First-principles data

| compound | symmetry | method | remark | heat of formation [eV atom⁻¹] |
|---|---|---|---|---|
| ordered LiTa0.5Nb0.5O3 | R3 | r²SCAN | doubtful: it includes the strain energy of another functional's geometry | -2.87 |